Calculated properties

gas-phase reaction MoOF4 + Si(OH)(OSiH3)3 → MoO(OH)F3 + SiF(OSiH3)3, second reactant: a molecular model of a lone silanol; surface modeled: silica / transition-state theory with Eckart tunneling on PW6B95-D3(BJ)//ωB97X-D3(BJ) (remark: not checked against measurements) / decadic logarithm of the reaction rate constant in cm³ per molecule per second at 100 °C in the high-pressure limit -18.4 / decadic logarithm of the reaction rate constant in cm³ per molecule per second at 200 °C in the high-pressure limit -18.1 / decadic logarithm of the reaction rate constant in cm³ per molecule per second at 300 °C in the high-pressure limit -17.8 / decadic logarithm of the reaction rate constant in cm³ per molecule per second at 400 °C in the high-pressure limit -17.6
gas-phase reaction Hf(CH3)2Cp2 + Si(OH)(NH2)3 → Hf(OSi(NH2)3)(CH3)Cp2 + CH4, second reactant: a molecular model of a silanol on nitride; surface modeled: silicon nitride / transition-state theory with Eckart tunneling on r2SCAN-D4//ωB97X-D3(BJ) (remark: not checked against measurements) / decadic logarithm of the reaction rate constant in cm³ per molecule per second at 100 °C in the high-pressure limit -18.0 / decadic logarithm of the reaction rate constant in cm³ per molecule per second at 200 °C in the high-pressure limit -18.0 / decadic logarithm of the reaction rate constant in cm³ per molecule per second at 300 °C in the high-pressure limit -17.9 / decadic logarithm of the reaction rate constant in cm³ per molecule per second at 400 °C in the high-pressure limit -17.9
the gas-phase abstraction TiF4 + SiCl3 → TiF3 + SiCl3F / transition-state theory with Eckart tunneling on PBE0-D3(BJ)//ωB97X-D3(BJ) (remark: not checked against measurements) / decadic logarithm of the reaction rate constant in cm³ per molecule per second at 100 °C in the high-pressure limit -18.8 / decadic logarithm of the reaction rate constant in cm³ per molecule per second at 200 °C in the high-pressure limit -17.8 / decadic logarithm of the reaction rate constant in cm³ per molecule per second at 300 °C in the high-pressure limit -17.2 / decadic logarithm of the reaction rate constant in cm³ per molecule per second at 400 °C in the high-pressure limit -16.7
the gas-phase addition MoO2(acac)2 + NH3 → MoO(acac)2(NH2)(OH), acac: acetylacetonate / transition-state theory with Eckart tunneling on ωB97M-V//ωB97X-D3(BJ) (remark: not checked against measurements; may be far slower at low pressure) / decadic logarithm of the reaction rate constant in cm³ per molecule per second at 100 °C in the high-pressure limit -33.0 / decadic logarithm of the reaction rate constant in cm³ per molecule per second at 200 °C in the high-pressure limit -29.1 / decadic logarithm of the reaction rate constant in cm³ per molecule per second at 300 °C in the high-pressure limit -26.5 / decadic logarithm of the reaction rate constant in cm³ per molecule per second at 400 °C in the high-pressure limit -24.6
gas-phase ligand exchange via proton transfer RhCl(CO)2 + (CH3)2NNH2 → Rh(CH3N(CH3)NH)(CO)2 + HCl / transition-state theory with Eckart tunneling on r2SCAN-D4//ωB97X-D3(BJ) (remark: the same calculation in ωB97M-V missed its lab check on rates; overstated, as the saddle lies below the reactants; the pair may be trapped as a complex) / decadic logarithm of the reaction rate constant in cm³ per molecule per second at 100 °C in the high-pressure limit -9.5 / decadic logarithm of the reaction rate constant in cm³ per molecule per second at 200 °C in the high-pressure limit -10.3 / decadic logarithm of the reaction rate constant in cm³ per molecule per second at 300 °C in the high-pressure limit -11.3 / decadic logarithm of the reaction rate constant in cm³ per molecule per second at 400 °C in the high-pressure limit -12.0
the gas-phase reaction CoCp(CO) + Si(NH2)4 → CoH(NHSi(NH2)3)Cp(CO), second reactant: a molecular model of an amino group; surface modeled: silicon nitride / transition-state theory with Eckart tunneling on ωB97M-V//ωB97X-D3(BJ) (remark: not checked against measurements; needs a change of spin, so may be far slower) / log10 k_HPL (singlet pathway, T = 100 °C, k in cm³/molecule/s) -29.3 / log10 k_HPL (singlet pathway, T = 200 °C, k in cm³/molecule/s) -26.5 / log10 k_HPL (singlet pathway, T = 300 °C, k in cm³/molecule/s) -24.6 / log10 k_HPL (singlet pathway, T = 400 °C, k in cm³/molecule/s) -23.3
addition MoO2I2(g) + SiH2Cl2(g) → MoO(SiH2ClO)ClI2(g) / transition-state theory with Eckart tunneling on PBE0-D3(BJ)//ωB97X-D3(BJ) (remark: not checked against measurements; may be far slower at low pressure) / decadic logarithm of the reaction rate constant in cm³ per molecule per second at 100 °C in the high-pressure limit -24.7 / decadic logarithm of the reaction rate constant in cm³ per molecule per second at 200 °C in the high-pressure limit -22.8 / decadic logarithm of the reaction rate constant in cm³ per molecule per second at 300 °C in the high-pressure limit -21.5 / decadic logarithm of the reaction rate constant in cm³ per molecule per second at 400 °C in the high-pressure limit -20.5
gas-phase oxidative addition Ru(acac)2(CO) + NH3 → RuH(acac)2(NH2)(CO), acac: acetylacetonate / transition-state theory with Eckart tunneling on PBE0-D3(BJ)//ωB97X-D3(BJ) (remark: the same calculation in ωB97M-V missed its lab check on rates; may be far slower at low pressure; the pair may be trapped as a complex) / decadic logarithm of the reaction rate constant in cm³ per molecule per second at 100 °C in the high-pressure limit -41.8 / decadic logarithm of the reaction rate constant in cm³ per molecule per second at 200 °C in the high-pressure limit -35.8 / decadic logarithm of the reaction rate constant in cm³ per molecule per second at 300 °C in the high-pressure limit -31.8 / decadic logarithm of the reaction rate constant in cm³ per molecule per second at 400 °C in the high-pressure limit -28.9
the gas-phase ligand exchange SiH(CH3)3 + Zn(C2H5)2 → Si(CH2CH3)(CH3)3 + ZnH(C2H5) / transition-state theory with Eckart tunneling on PW6B95-D3(BJ)//ωB97X-D3(BJ) (remark: not checked against measurements) / decadic logarithm of the reaction rate constant in cm³ per molecule per second at 100 °C in the high-pressure limit -35.2 / decadic logarithm of the reaction rate constant in cm³ per molecule per second at 200 °C in the high-pressure limit -31.1 / decadic logarithm of the reaction rate constant in cm³ per molecule per second at 300 °C in the high-pressure limit -28.3 / decadic logarithm of the reaction rate constant in cm³ per molecule per second at 400 °C in the high-pressure limit -26.4
the gas-phase reaction MoO2Br2 + cyclo[OSiH2OSiH2OSiH2OSiH2] → MoO2(OSiH2OSiH2OSiH2OSiH2Br)Br, second reactant: a molecular model of a siloxane ring of four Si; surface modeled: silica / transition-state theory with Eckart tunneling on r2SCAN-D4//ωB97X-D3(BJ) (remark: not checked against measurements) / decadic logarithm of the reaction rate constant in cm³ per molecule per second at 100 °C in the high-pressure limit -30.3 / decadic logarithm of the reaction rate constant in cm³ per molecule per second at 200 °C in the high-pressure limit -27.4 / decadic logarithm of the reaction rate constant in cm³ per molecule per second at 300 °C in the high-pressure limit -25.4 / decadic logarithm of the reaction rate constant in cm³ per molecule per second at 400 °C in the high-pressure limit -24.0
the gas-phase abstraction Al(CH3)2Cl + CH3 → Al(CH3)2 + CH3Cl / transition-state theory with Eckart tunneling on r2SCAN-D4//ωB97X-D3(BJ) / decadic logarithm of the reaction rate constant in cm³ per molecule per second at 100 °C in the high-pressure limit -33.3 / decadic logarithm of the reaction rate constant in cm³ per molecule per second at 200 °C in the high-pressure limit -28.3 / decadic logarithm of the reaction rate constant in cm³ per molecule per second at 300 °C in the high-pressure limit -25.2 / decadic logarithm of the reaction rate constant in cm³ per molecule per second at 400 °C in the high-pressure limit -23.2
gas-phase protolysis MoH2Cp2 + HCOOH → MoH2(HCOO)Cp + CpH / transition-state theory with Eckart tunneling on r2SCAN-D4//ωB97X-D3(BJ) (remark: the same calculation in ωB97M-V missed its lab check on rates; needs a change of spin, so may be far slower) / log10 k_HPL (singlet pathway, T = 100 °C, k in cm³/molecule/s) -31.7 / log10 k_HPL (singlet pathway, T = 200 °C, k in cm³/molecule/s) -28.0 / log10 k_HPL (singlet pathway, T = 300 °C, k in cm³/molecule/s) -25.6 / log10 k_HPL (singlet pathway, T = 400 °C, k in cm³/molecule/s) -23.9
gas-phase abstraction Co(acac)2 + H → Co(CH3C(O)CHC(CH2)O)(acac) + H2, acac: acetylacetonate / transition-state theory with Eckart tunneling on PW6B95-D3(BJ)//ωB97X-D3(BJ) (remark: not checked against measurements) / decadic logarithm of the reaction rate constant in cm³ per molecule per second at 100 °C in the high-pressure limit -12.9 / decadic logarithm of the reaction rate constant in cm³ per molecule per second at 200 °C in the high-pressure limit -12.4 / decadic logarithm of the reaction rate constant in cm³ per molecule per second at 300 °C in the high-pressure limit -12.0 / decadic logarithm of the reaction rate constant in cm³ per molecule per second at 400 °C in the high-pressure limit -11.7
abstraction reaction In(CH3)3 + H → In(CH2)(CH3)2 + H2 in the gas phase / transition-state theory with Eckart tunneling on ωB97M-V//ωB97X-D3(BJ) / decadic logarithm of the reaction rate constant in cm³ per molecule per second at 100 °C in the high-pressure limit -15.0 / decadic logarithm of the reaction rate constant in cm³ per molecule per second at 200 °C in the high-pressure limit -14.1 / decadic logarithm of the reaction rate constant in cm³ per molecule per second at 300 °C in the high-pressure limit -13.4 / decadic logarithm of the reaction rate constant in cm³ per molecule per second at 400 °C in the high-pressure limit -12.9
gas-phase reaction HfCpCl3 + cyclo[OSiH2OSiH2OSiH2OSiH2] → Hf(OSiH2OSiH2OSiH2OSiH2(cyclo[CHCHCHCHCH]))Cl3, second reactant: a molecular model of a siloxane ring of four Si; surface modeled: silica / transition-state theory with Eckart tunneling on ωB97M-V//ωB97X-D3(BJ) (remark: not checked against measurements; another of the model's groups binds in the highest saddle, which may lie too low) / decadic logarithm of the reaction rate constant in cm³ per molecule per second at 100 °C in the high-pressure limit -40.6 / decadic logarithm of the reaction rate constant in cm³ per molecule per second at 200 °C in the high-pressure limit -35.7 / decadic logarithm of the reaction rate constant in cm³ per molecule per second at 300 °C in the high-pressure limit -32.4 / decadic logarithm of the reaction rate constant in cm³ per molecule per second at 400 °C in the high-pressure limit -30.0
gas-phase reaction HfCpCl3 + C6H5OH → Hf(OC6H5)CpCl2 + HCl, second reactant: a molecular model of a phenolic hydroxyl; surface modeled: an oxidised carbon mask, or a resist / transition-state theory with Eckart tunneling on PBE0-D3(BJ)//ωB97X-D3(BJ) (remark: not checked against measurements) / decadic logarithm of the reaction rate constant in cm³ per molecule per second at 100 °C in the high-pressure limit -19.4 / decadic logarithm of the reaction rate constant in cm³ per molecule per second at 200 °C in the high-pressure limit -18.8 / decadic logarithm of the reaction rate constant in cm³ per molecule per second at 300 °C in the high-pressure limit -18.4 / decadic logarithm of the reaction rate constant in cm³ per molecule per second at 400 °C in the high-pressure limit -18.1
the gas-phase protolysis Ir(C2H4)2Cp + HCOOH → Ir(C2H4)2(HCOO) + CpH / transition-state theory with Eckart tunneling on PW6B95-D3(BJ)//ωB97X-D3(BJ) (remark: the same calculation in ωB97M-V missed its lab check on rates) / decadic logarithm of the reaction rate constant in cm³ per molecule per second at 100 °C in the high-pressure limit -31.6 / decadic logarithm of the reaction rate constant in cm³ per molecule per second at 200 °C in the high-pressure limit -28.2 / decadic logarithm of the reaction rate constant in cm³ per molecule per second at 300 °C in the high-pressure limit -25.9 / decadic logarithm of the reaction rate constant in cm³ per molecule per second at 400 °C in the high-pressure limit -24.3
gas-phase reaction CH3CH2OH + SiCl(OSiH3)3 → HCl + Si(OSiH3)3(OCH2CH3), second reactant: a molecular model of a chloride; surface modeled: silica / transition-state theory with Eckart tunneling on PBE0-D3(BJ)//ωB97X-D3(BJ) (remark: not checked against measurements) / decadic logarithm of the reaction rate constant in cm³ per molecule per second at 100 °C in the high-pressure limit -24.2 / decadic logarithm of the reaction rate constant in cm³ per molecule per second at 200 °C in the high-pressure limit -22.6 / decadic logarithm of the reaction rate constant in cm³ per molecule per second at 300 °C in the high-pressure limit -21.6 / decadic logarithm of the reaction rate constant in cm³ per molecule per second at 400 °C in the high-pressure limit -20.8
silylation channel of the gas-phase In(CH3)3 + SiH4 reaction leading to In(SiH3)(CH3)2 + CH4 / transition-state theory with Eckart tunneling on PW6B95-D3(BJ)//ωB97X-D3(BJ) (remark: not checked against measurements) / decadic logarithm of the reaction rate constant in cm³ per molecule per second at 100 °C in the high-pressure limit -32.8 / decadic logarithm of the reaction rate constant in cm³ per molecule per second at 200 °C in the high-pressure limit -28.8 / decadic logarithm of the reaction rate constant in cm³ per molecule per second at 300 °C in the high-pressure limit -26.0 / decadic logarithm of the reaction rate constant in cm³ per molecule per second at 400 °C in the high-pressure limit -24.0
addition MoO2Cl2(g) + BCl3(g) → MoO(BCl2O)Cl3(g) / transition-state theory with Eckart tunneling on r2SCAN-D4//ωB97X-D3(BJ) (remark: not checked against measurements; part of the path wasn't followed, so the barrier may be higher; may be far slower at low pressure) / decadic logarithm of the reaction rate constant in cm³ per molecule per second at 100 °C in the high-pressure limit -15.2 / decadic logarithm of the reaction rate constant in cm³ per molecule per second at 200 °C in the high-pressure limit -15.3 / decadic logarithm of the reaction rate constant in cm³ per molecule per second at 300 °C in the high-pressure limit -15.2 / decadic logarithm of the reaction rate constant in cm³ per molecule per second at 400 °C in the high-pressure limit -15.2
gas-phase reaction between SiHCl3 and CH3 yielding SiCl3 and CH4 by abstraction / transition-state theory with Eckart tunneling on CCSD(T)//ωB97X-D3(BJ) (remark: this method's rates of abstraction were about tenfold off measurements) / decadic logarithm of the reaction rate constant in cm³ per molecule per second at 100 °C in the high-pressure limit -16.4 / decadic logarithm of the reaction rate constant in cm³ per molecule per second at 200 °C in the high-pressure limit -15.6 / decadic logarithm of the reaction rate constant in cm³ per molecule per second at 300 °C in the high-pressure limit -15.0 / decadic logarithm of the reaction rate constant in cm³ per molecule per second at 400 °C in the high-pressure limit -14.6
the gas-phase oxidative addition PtCl2(CO) + CH3CH2I → Pt(C2H5)Cl2I(CO) / transition-state theory with Eckart tunneling on r2SCAN-D4//ωB97X-D3(BJ) (remark: the same calculation in ωB97M-V missed its lab check on rates; may be far slower at low pressure; the pair may be trapped as a complex; backside and radical paths weren't searched) / decadic logarithm of the reaction rate constant in cm³ per molecule per second at 100 °C in the high-pressure limit -14.9 / decadic logarithm of the reaction rate constant in cm³ per molecule per second at 200 °C in the high-pressure limit -14.9 / decadic logarithm of the reaction rate constant in cm³ per molecule per second at 300 °C in the high-pressure limit -14.9 / decadic logarithm of the reaction rate constant in cm³ per molecule per second at 400 °C in the high-pressure limit -14.8
vapor-phase conversion of Co(CH2CHCH2)(CO)2 into Co(CH2CHCH2)(SiH3)2(CO)2 via Si2H6 oxidative addition / transition-state theory with Eckart tunneling on ωB97M-V//ωB97X-D3(BJ) (remark: this method missed its lab check on rates; may be far slower at low pressure) / decadic logarithm of the reaction rate constant in cm³ per molecule per second at 100 °C in the high-pressure limit -19.4 / decadic logarithm of the reaction rate constant in cm³ per molecule per second at 200 °C in the high-pressure limit -18.4 / decadic logarithm of the reaction rate constant in cm³ per molecule per second at 300 °C in the high-pressure limit -17.7 / decadic logarithm of the reaction rate constant in cm³ per molecule per second at 400 °C in the high-pressure limit -17.2
gas-phase reaction HfI4 + Si(OH)3(Si(OH)3) → Hf(Si(OH)3)I3 + SiI(OH)3, second reactant: a molecular model of an oxygen vacancy, which is an Si-Si bond; surface modeled: silica / transition-state theory with Eckart tunneling on ωB97M-V//ωB97X-D3(BJ) (remark: not checked against measurements; the pair has a much lower bound form, so the molecule may stay on the site instead; another of the model's groups binds in the highest saddle, which may lie too low) / decadic logarithm of the reaction rate constant in cm³ per molecule per second at 100 °C in the high-pressure limit -23.2 / decadic logarithm of the reaction rate constant in cm³ per molecule per second at 200 °C in the high-pressure limit -21.8 / decadic logarithm of the reaction rate constant in cm³ per molecule per second at 300 °C in the high-pressure limit -20.8 / decadic logarithm of the reaction rate constant in cm³ per molecule per second at 400 °C in the high-pressure limit -20.1
vapor-phase conversion of RhCl(PF3)2 into RhH(CH3)Cl(PF3)2 via CH4 oxidative addition / transition-state theory with Eckart tunneling on r2SCAN-D4//ωB97X-D3(BJ) (remark: the same calculation in ωB97M-V missed its lab check on rates; part of the path wasn't followed, so the barrier may be higher; may be far slower at low pressure) / decadic logarithm of the reaction rate constant in cm³ per molecule per second at 100 °C in the high-pressure limit -20.9 / decadic logarithm of the reaction rate constant in cm³ per molecule per second at 200 °C in the high-pressure limit -19.2 / decadic logarithm of the reaction rate constant in cm³ per molecule per second at 300 °C in the high-pressure limit -18.1 / decadic logarithm of the reaction rate constant in cm³ per molecule per second at 400 °C in the high-pressure limit -17.2
gas-phase reaction MoOCl4 + SiF(OSiH3)3 → MoOCl3F + SiCl(OSiH3)3, second reactant: a molecular model of a fluoride; surface modeled: silica / transition-state theory with Eckart tunneling on PW6B95-D3(BJ)//ωB97X-D3(BJ) (remark: not checked against measurements) / decadic logarithm of the reaction rate constant in cm³ per molecule per second at 100 °C in the high-pressure limit -27.8 / decadic logarithm of the reaction rate constant in cm³ per molecule per second at 200 °C in the high-pressure limit -25.4 / decadic logarithm of the reaction rate constant in cm³ per molecule per second at 300 °C in the high-pressure limit -23.7 / decadic logarithm of the reaction rate constant in cm³ per molecule per second at 400 °C in the high-pressure limit -22.5
gas-phase oxidative addition Mo(CH2CHCH2)Cp(CO) + Si2H6 → Mo(CH2CHCH2)(SiH3)2Cp(CO) / transition-state theory with Eckart tunneling on r2SCAN-D4//ωB97X-D3(BJ) (remark: the same calculation in ωB97M-V missed its lab check on rates; part of the path wasn't followed, so the barrier may be higher; overstated, as the saddle lies below the reactants; may be far slower at low pressure) / decadic logarithm of the reaction rate constant in cm³ per molecule per second at 100 °C in the high-pressure limit -15.1 / decadic logarithm of the reaction rate constant in cm³ per molecule per second at 200 °C in the high-pressure limit -15.1 / decadic logarithm of the reaction rate constant in cm³ per molecule per second at 300 °C in the high-pressure limit -15.1 / decadic logarithm of the reaction rate constant in cm³ per molecule per second at 400 °C in the high-pressure limit -15.1
ligand redistribution AlH(CH3)2(g) + Zn(C2H5)2(g) → AlH(C2H5)(CH3)(g) + Zn(C2H5)(CH3)(g) / transition-state theory with Eckart tunneling on PW6B95-D3(BJ)//ωB97X-D3(BJ) (remark: not checked against measurements; part of the path wasn't followed, so the barrier may be higher; overstated, as the saddle lies below the reactants; another path may be far faster) / decadic logarithm of the reaction rate constant in cm³ per molecule per second at 100 °C in the high-pressure limit -9.9 / decadic logarithm of the reaction rate constant in cm³ per molecule per second at 200 °C in the high-pressure limit -10.9 / decadic logarithm of the reaction rate constant in cm³ per molecule per second at 300 °C in the high-pressure limit -11.6 / decadic logarithm of the reaction rate constant in cm³ per molecule per second at 400 °C in the high-pressure limit -12.1
silylation channel of the gas-phase SiH2Cl2 + SiHCl3 reaction leading to SiH2ClSiCl3 + HCl / transition-state theory with Eckart tunneling on PBE0-D3(BJ)//ωB97X-D3(BJ) (remark: not checked against measurements) / decadic logarithm of the reaction rate constant in cm³ per molecule per second at 100 °C in the high-pressure limit -46.8 / decadic logarithm of the reaction rate constant in cm³ per molecule per second at 200 °C in the high-pressure limit -40.0 / decadic logarithm of the reaction rate constant in cm³ per molecule per second at 300 °C in the high-pressure limit -35.5 / decadic logarithm of the reaction rate constant in cm³ per molecule per second at 400 °C in the high-pressure limit -32.3
gas-phase reaction CH3C(O)OH + cyclo[NHSiH2NHSiH2] → CH3C(O)OSiH2NHSiH2NH2, second reactant: a molecular model of a silazane ring of two Si; surface modeled: silicon nitride / transition-state theory with Eckart tunneling on PBE0-D3(BJ)//ωB97X-D3(BJ) (remark: not checked against measurements; a structure keeps a stray imaginary mode; overstated, as the saddle lies below the reactants) / decadic logarithm of the reaction rate constant in cm³ per molecule per second at 100 °C in the high-pressure limit -10.7 / decadic logarithm of the reaction rate constant in cm³ per molecule per second at 200 °C in the high-pressure limit -11.5 / decadic logarithm of the reaction rate constant in cm³ per molecule per second at 300 °C in the high-pressure limit -12.1 / decadic logarithm of the reaction rate constant in cm³ per molecule per second at 400 °C in the high-pressure limit -12.5
ligand redistribution TiI4(g) + SiH2Cl2(g) → TiClI3(g) + SiH2ClI(g) / transition-state theory with Eckart tunneling on r2SCAN-D4//ωB97X-D3(BJ) (remark: not checked against measurements) / decadic logarithm of the reaction rate constant in cm³ per molecule per second at 100 °C in the high-pressure limit -29.6 / decadic logarithm of the reaction rate constant in cm³ per molecule per second at 200 °C in the high-pressure limit -26.4 / decadic logarithm of the reaction rate constant in cm³ per molecule per second at 300 °C in the high-pressure limit -24.3 / decadic logarithm of the reaction rate constant in cm³ per molecule per second at 400 °C in the high-pressure limit -22.8
gas-phase oxidative addition MoCp(CO)(NO) + H2 → MoH2Cp(CO)(NO) / transition-state theory with Eckart tunneling on PW6B95-D3(BJ)//ωB97X-D3(BJ) (ωB97X-V for some structures) (remark: the same calculation in ωB97M-V missed its lab check on rates; needs a change of spin, so may be far slower; may be far slower at low pressure; the pair may be trapped as a complex; a path in another spin may be far faster) / log10 of the rate constant in cm³ molecule⁻¹ s⁻¹ (100 °C, quintet path, high-pressure limit) -39.5 / log10 of the rate constant in cm³ molecule⁻¹ s⁻¹ (200 °C, quintet path, high-pressure limit) -33.4 / log10 of the rate constant in cm³ molecule⁻¹ s⁻¹ (300 °C, quintet path, high-pressure limit) -29.4 / log10 of the rate constant in cm³ molecule⁻¹ s⁻¹ (400 °C, quintet path, high-pressure limit) -26.5